DFT results

[PBEsol] Ga3P2Sb [I-4m2, No. 119], (001) plane strained biaxially by +0.8%: frequency of the lowest Γ-point optical mode (negative values denote imaginary frequencies) = 61.75 1/cm, orientation-averaged phonon thermal conductivity at 300 K = 22.12 W m-1 K-1, lattice thermal conductivity κ_⊥ (normal to c) at 300 K = 25.59 W m-1 K-1, average κ_L at 300 K (isotopically pure) = 22.92 W m-1 K-1
[Tersoff (force field)] GaAs [P42/mnm, No. 136], (001) plane strained biaxially by +2.4%: frequency of the lowest Γ-point optical mode (negative values denote imaginary frequencies) = 33.12 1/cm
[HSE06+D3] CO2 [R-3m, No. 166]: frequency of the lowest Γ-point optical mode (negative values denote imaginary frequencies) = 132.6 1/cm
[SevenNet-l3i5 (machine-learned potential)] WRh5Al4 [P4/mmm, No. 123]: frequency of the lowest Γ-point optical mode (negative values denote imaginary frequencies) = 56.22 1/cm
[MACE-MPA-0 (machine-learned potential)] Ag2PbGeCl6 [R3, No. 146]: frequency of the lowest Γ-point optical mode (negative values denote imaginary frequencies) = 29.93 1/cm
[r²SCAN+D3(BJ)] IrSnSe4 [C2/m, No. 12], (100) plane strained biaxially by +1.6%: frequency of the lowest Γ-point optical mode (negative values denote imaginary frequencies) = 65.78 1/cm
[r²SCAN] Cd2Zn3O5 [R3m, No. 160]: frequency of the lowest Γ-point optical mode (negative values denote imaginary frequencies) = 25.60 1/cm, orientation-averaged phonon thermal conductivity at 300 K = 6.898 W m-1 K-1, lattice thermal conductivity κ_⊥ (normal to c) at 300 K = 8.711 W m-1 K-1, average κ_L at 300 K (isotopically pure) = 7.145 W m-1 K-1
[PBEsol] RbKZnO2 [I4mm]: frequency of the lowest Γ-point optical mode (negative values denote imaginary frequencies) = 67.98 1/cm
[PBEsol] B1 InN, shear strain of +4.5% between the [110] and [001] directions: frequency of the lowest Γ-point optical mode (negative values denote imaginary frequencies) = 271.2 1/cm
[MACE-MPA-0+D3(BJ) (machine-learned potential)] Ga2Al3As3Sb2 [Imm2, No. 44], (001) plane strained biaxially by +3%: frequency of the lowest Γ-point optical mode (negative values denote imaginary frequencies) = 54.06 1/cm
[PBEsol] Al3P2Sb [I-4m2, No. 119]: frequency of the lowest Γ-point optical mode (negative values denote imaginary frequencies) = 77.99 1/cm, orientation-averaged phonon thermal conductivity at 300 K = 26.51 W m-1 K-1, lattice thermal conductivity κ_⊥ (normal to c) at 300 K = 31.03 W m-1 K-1, average κ_L at 300 K (isotopically pure) = 26.85 W m-1 K-1
[BEEF-vdW] SnSb2Te4 [R-3m, No. 166], (0001) plane strained biaxially by +1.2%: frequency of the lowest Γ-point optical mode (negative values denote imaginary frequencies) = 16.20 1/cm
[PBEsol] AlB3P2As2 [P3m1, No. 156], (0001) plane strained biaxially by +2%: frequency of the lowest Γ-point optical mode (negative values denote imaginary frequencies) = 67.11 1/cm
[N12] Pb3Sn3S4Se2 [P3m1, No. 156], uniaxial strain ∥ [0001]: -1%: frequency of the lowest Γ-point optical mode (negative values denote imaginary frequencies) = -29.55 1/cm
[PET-OMat-S (machine-learned potential)] LuLi2GaS4 [I-4, No. 82]: frequency of the lowest Γ-point optical mode (negative values denote imaginary frequencies) = 87.34 1/cm
[MACE-MPA-0 (machine-learned potential)] Pd3S2 [R32, No. 155]: frequency of the lowest Γ-point optical mode (negative values denote imaginary frequencies) = 75.25 1/cm
[MACE-MPA-0 (machine-learned potential)] FeAgO4 [I-4]: frequency of the lowest Γ-point optical mode (negative values denote imaginary frequencies) = 109.8 1/cm
[PBEsol] GaAlAsSb [Pmm2, No. 25]: frequency of the lowest Γ-point optical mode (negative values denote imaginary frequencies) = 64.25 1/cm, orientation-averaged phonon thermal conductivity at 300 K = 29.13 W m-1 K-1, average κ_L at 300 K (isotopically pure) = 29.55 W m-1 K-1
[SevenNet-l3i5 (machine-learned potential)] Hf2TiZr6Ag3 [Cmmm, No. 65], (001) plane strained biaxially by +1.5%: frequency of the lowest Γ-point optical mode (negative values denote imaginary frequencies) = 65.33 1/cm
[rVV10] ScGeSbTe4 [R3m, No. 160], (0001) plane strained biaxially by +1.5%: frequency of the lowest Γ-point optical mode (negative values denote imaginary frequencies) = 33.25 1/cm
[r²SCAN+D3(BJ)] Sb4Se4BrCl3 [P3m1, No. 156], uniaxial [1-100] strain of -3.6%, laterally clamped: frequency of the lowest Γ-point optical mode (negative values denote imaginary frequencies) = 36.84 1/cm
[HISS] Mg2AgGaTe4 [I-42m], +4.5% uniaxial strain along [001]: frequency of the lowest Γ-point optical mode (negative values denote imaginary frequencies) = 45.39 1/cm
[HSE06] Hf2PdAg [Fm-3m, No. 225]: frequency of the lowest Γ-point optical mode (negative values denote imaginary frequencies) = 26.66 1/cm
[MACE-MPA-0 (machine-learned potential)] Zr4C5 [I4/m], on the lattice of Ti4C5: frequency of the lowest Γ-point optical mode (negative values denote imaginary frequencies) = -156.6 1/cm
[MACE-MPA-0 (machine-learned potential)] Nb2AlSb3 [P-4m2]: frequency of the lowest Γ-point optical mode (negative values denote imaginary frequencies) = 94.31 1/cm
[PBEsol] In6NP2As3 [P3m1, No. 156], (0001) plane strained biaxially by -1%: frequency of the lowest Γ-point optical mode (negative values denote imaginary frequencies) = 27.23 1/cm
[HSE06] CoAuSn4 [P4/mmm, No. 123]: frequency of the lowest Γ-point optical mode (negative values denote imaginary frequencies) = 62.57 1/cm
[PBEsol] BaSrH3I [C2/m, No. 12], fixed BaSrH3Br cell: frequency of the lowest Γ-point optical mode (negative values denote imaginary frequencies) = 57.25 1/cm, one-third of the trace of the high-frequency dielectric tensor = 5.204, zero-frequency electronic refractive index (directional average) = 2.281
[MACE-MPA-0 (machine-learned potential)] NiAuTe [F-43m, No. 216], fixed NiCuTe cell: frequency of the lowest Γ-point optical mode (negative values denote imaginary frequencies) = 145.5 1/cm
[BEEF-vdW] B5N2P2As [I-4m2, No. 119], at a pressure of 7.5 GPa: frequency of the lowest Γ-point optical mode (negative values denote imaginary frequencies) = 171.0 1/cm
[r²SCAN+D3(BJ)] CdI2-type HfSe2, at a pressure of 6 GPa: frequency of the lowest Γ-point optical mode (negative values denote imaginary frequencies) = 119.0 1/cm
[optPBE-vdW] Cd2OS [P3m1]: frequency of the lowest Γ-point optical mode (negative values denote imaginary frequencies) = 41.82 1/cm